Calculated properties

Formula, Symmetry, Case, Functional, Remark, Result, measured
GeSb2Te4 (GST-124), "R3m, #160", "nanosheet, 1 layer", HSE06, doubtful, valence band maximum below the vacuum level 5.45 eV, -
TiPdSi2, Pmn21, "(100) surface, 7.8 Å film", PBEsol, -, DOS within ~0.2 eV of E_F 0.468 states/eV per atom, -
spinel GaFe2O4, -, -, PBE+U, -, net spin moment 1.29 μ_B/atom, "saturation moment per atom 0.667 μB (spinel, slowly cooled)"
Pt2AlTh, "Cmcm, #63", -, r²SCAN, -, V/N 20.3 Å³ per atom, -
SiGe, "Pm, #6", "Si_{Ge}^0 center (site 8 of 8), 32-atom cell, Si-rich", vdW-DF2, doubtful: it includes the strain energy of another functional's geometry, E_form -0.01 eV, -
Al3ScY2N6, "Pmmm, #47", -, LDA, -, average electron effective mass 0.23 m_e, -
orthorhombic molybdenum hemicarbide, -, "(001) surface, 7.8 Å film", LDA, doubtful: it includes the strain energy of another functional's geometry, surface energy γ 3.76 J/m2, -
rock-salt aluminum monophosphide, "Fm-3m, #225", -, PET-OMat-S (machine-learned potential), -, compression modulus 96 GPa, AlP (F-43m): bulk modulus 95 GPa
cubic boron monoarsenide, -, "V_{B}^0 center, 54-atom cell", PBE, doubtful, net spin magnetisation per cell 0.175 μB; largest local spin magnetic moment μ_spin 0.009 μB, -
Al2O3, Pbcn, "(100) surface, 10.6 Å film", PBE, -, electron affinity (EA) 2.15 eV, Al2O3 (phase not stated): electron affinity 1 eV
PtCoGeSi, "Pmc2_1, #26", "(010) surface, 12.1 Å film", PBE, -, work function Φ 4.62 eV, -
NiAs-type nickel sulphide, -, "(11-20) surface, 8.5 Å film", r²SCAN, -, surface energy γ 0.56 J/m2, -
alpha-quartz beryllium difluoride, -, "(0001) surface, 7.0 Å film", r²SCAN, -, valence band maximum below the vacuum level 10.20 eV, -
TiHfPbSrO6, "Pmmm, #47", -, PBEsol, -, theoretical density 7.902 g cm⁻³; average nearest-neighbor distance 2.143 Å; lattice parameter a 4.044 Å; b 5.648 Å; unit cell dimension c 5.678 Å; average distance from Sr to its 12 nearest neighbors 2.829 Å, -
Al3CuNiPt, "R3m, #160", "Au_{Ni} center, 1 in 4", r²SCAN, -, DOS within ~0.4 eV of E_F 0.439 states/eV per atom, -
SnHf2Te6, "P-3m1, #164", "Bi_{Sn} center, 1 in 4", PET-OMat-S (machine-learned potential), doubtful: it includes the strain energy of another functional's geometry, energy of substitution 0.44 eV, -